First-principles data

Task: estimate the HSE06-D3(BJ)//r²SCAN+rVV10 result for the reaction Ca* + F* + SiI4(g) → CaI* + SiFI3(g) at a top Ca atom (originally bonded to 7 F) on CaF2(111) surface (1.52 nm² slab cell) (remark: not checked against measurements).
Answer: energy of reaction for ligand uptake -0.84 eV

Q: What does HSE06-D3(BJ)//r²SCAN+rVV10 give for the reaction Sn* + F* + CH3SH(g) → Sn(SCH3)* + HF(g) at a top Sn atom (originally bonded to 5 O and 1 F) on fluorine-terminated rutile SnO2(110) at 9.3 F nm⁻² (1.29 nm² slab cell) (remark: not checked against measurements; a structure isn't fully relaxed; its electronic state is in doubt; sensitive to the slab's thickness)?
A: The energy of reaction for ligand uptake is -0.24 eV.

Task: estimate the ωB97M-V//r²SCAN+rVV10 result for the reaction Al* + F* + SiI4(g) → AlI* + SiFI3(g) at a top Al atom (originally bonded to 5 F) on α-AlF3 (11-20) (1.39 nm² slab cell) (remark: not checked against measurements).
Answer: energy of reaction for ligand uptake -0.27 eV

Task: estimate the ωB97M-V//r²SCAN+rVV10 result for the reaction Ga* + F* + Htfac(g) → Ga(tfac)* + HF(g) (tfac = trifluoroacetylacetonate) at a top Ga atom (originally bonded to 5 F) on fivefold-coordinated site on GaF3(01-12) (2.01 nm² slab cell) (remark: not checked against measurements).
Answer: energy of reaction for ligand uptake -1.26 eV

Q: What does HSE06-D3(BJ)//r²SCAN+rVV10 give for the reaction ZrI* + F* + HI(g) → ZrI2* + HF(g) at a top Zr atom (originally bonded to 6 F; already out on the surface, 6.4 Å from its lattice site) on F-terminated m-ZrO2(-111) (18.0 F nm⁻²) (reconstructed surface, 1.33 nm² cell) (remark: not checked against measurements; a state may be metastable; the surface has many rebuilt forms, and lower ones may exist; the surface is metastable, as it has a lower form)?
A: The energy of reaction for ligand uptake is 0.20 eV.

Q: What does r²SCAN+rVV10 give for the reaction Cr(hfac)2* + F* + Hhfac(g) → Cr(hfac)3* + HF(g) at a top Cr atom (originally bonded to 5 F) on fivefold-coordinated site on CrF3(01-12) (1.27 nm² slab cell) (remark: not checked against measurements; a state may be metastable; crowded by its periodic images)?
A: The energy of reaction for ligand uptake is 1.38 eV.

Task: estimate the rev-vdW-DF2//r²SCAN+rVV10 result for the reaction ZrBr3* + F* + SiBr4(g) → ZrBr4* + SiFBr3(g) at a top Zr atom (originally bonded to 6 F) on amorphous ZrF4 (1.39 nm² cell) (remark: not checked against measurements; a state may be metastable; one site of one small amorphous model).
Answer: energy of reaction for ligand uptake 0.44 eV

Task: estimate the ωB97M-V//r²SCAN+rVV10 result for the reaction Y* + F* + SiCl4(g) → YCl* + SiFCl3(g) at the added Y atom (originally bonded to 6 F) on YF3(010) carrying one additional YF3 formula unit (1.66 nm² slab cell) (remark: not checked against measurements).
Answer: energy of reaction for ligand uptake -0.50 eV

Q: What does rev-vdW-DF2//r²SCAN+rVV10 give for the reaction Hf(hfac)* + F* + Hhfac(g) → Hf(hfac)2* + HF(g) at a top Hf atom (originally bonded to 6 F) on HfF4(-111) surface (1.78 nm² slab cell) (remark: not checked against measurements)?
A: The energy of reaction for ligand uptake is -0.20 eV.

Task: estimate the HSE06-D3(BJ)//r²SCAN+rVV10 result for the reaction Ni* + Cl* + HNMe2(g) → Ni(NMe2)* + HCl(g) at the added Ni atom (originally bonded to 4 Cl) on NiCl2(10-14) with one added NiCl2 unit (1.44 nm² cell) (remark: not checked against measurements).
Answer: energy of reaction for ligand uptake 0.46 eV

Q: What does rev-vdW-DF2//r²SCAN+rVV10 give for the reaction Al* + CH3OH(g) → Al(OCH3)* + H* (on O) at a top Al atom (originally bonded to 3 O) on uncovered amorphous Al2O3 surface (1.11 nm² slab cell) (remark: not checked against measurements; one patch of a glass that a learned potential made)?
A: The energy of reaction for ligand uptake is -2.21 eV.

Q: What does r²SCAN+rVV10 give for the reaction Ba* + F* + SiCl4(g) → BaCl* + SiFCl3(g) at a top Ba atom (originally bonded to 7 F) on BaF2(111) surface (1.48 nm² slab cell) (remark: not checked against measurements)?
A: The energy of reaction for ligand uptake is -0.83 eV.

Q: What does RPBE//r²SCAN+rVV10 give for the reaction Sc(NMe2)2* + F* + Ga(NMe2)3(g) → Sc(NMe2)3* + GaF(NMe2)2(g) at a top Sc atom (originally bonded to 5 F) on fivefold-coordinated site on ScF3(100) (1.62 nm² slab cell) (remark: not checked against measurements; a state may be metastable; includes a rearrangement of the surface)?
A: The energy of reaction for ligand uptake is 0.92 eV.

Q: What does RPBE//r²SCAN+rVV10 give for the reaction Y* + F* + SiI4(g) → YI* + SiFI3(g) at a top Y atom (originally bonded to 3 O and 3 F) on fluorinated Y2O3(111) surface of the bixbyite phase at a F coverage of 3.1 nm⁻² (1.94 nm² slab cell) (remark: not checked against measurements; a state may be metastable)?
A: The energy of reaction for ligand uptake is -0.12 eV.

Task: estimate the rev-vdW-DF2//r²SCAN+rVV10 result for the reaction Ti(CH3COO)3* + CH3COOH(g) → Ti(CH3COO)4* + H* (on O) at a top Ti atom (originally bonded to 5 O) on pristine (101) facet of anatase TiO2 (1.55 nm² slab cell) (remark: not checked against measurements; a state may be metastable; the last uptake includes an O atom's return to its site).
Answer: energy of reaction for ligand uptake -1.02 eV

Q: What does rev-vdW-DF2//r²SCAN+rVV10 give for the reaction La(CH3COO)2* + CH3COOH(g) → La(CH3COO)3* + H* (on O) at a top La atom (originally bonded to 6 O) on adsorbate-free hexagonal La2O3(0001) surface (1.20 nm² slab cell) (remark: not checked against measurements; a state may be metastable)?
A: The energy of reaction for ligand uptake is -2.01 eV.

Task: estimate the ωB97M-V//r²SCAN+rVV10 result for the reaction La(SCH3)2* + F* + CH3SH(g) → La(SCH3)3* + HF(g) at a top La atom (originally bonded to 9 F) on LaF3(0001) surface (1.33 nm² slab cell) (remark: not checked against measurements).
Answer: energy of reaction for ligand uptake 0.73 eV

Q: What does RPBE//r²SCAN+rVV10 give for the reaction GaBr* + F* + SiBr4(g) → GaBr2* + SiFBr3(g) at a top Ga atom (originally bonded to 3 N and 3 F) on GaN(0001) with 0.75 ML F (relative to top-layer Ga) (1.40 nm² slab cell) (remark: not checked against measurements; a state may be metastable; the polar slab has an unscreened field)?
A: The energy of reaction for ligand uptake is -0.80 eV.

Q: What does HSE06-D3(BJ)//r²SCAN+rVV10 give for the reaction Mn(OCH3)* + Cl* + CH3OH(g) → Mn(OCH3)2* + HCl(g) at a top Mn atom (originally bonded to 5 Cl) on MnCl2(10-14) surface (1.58 nm² slab cell) (remark: not checked against measurements)?
A: The energy of reaction for ligand uptake is 0.60 eV.

Task: estimate the rev-vdW-DF2//r²SCAN+rVV10 result for the reaction NiCl2(NH3)* + NH3(g) → NiCl2(NH3)2* at a top Ni atom (originally bonded to 5 O) on pristine NiO(100) surface (1.38 nm² slab cell) (remark: not checked against measurements).
Answer: energy of reaction for ligand uptake -0.68 eV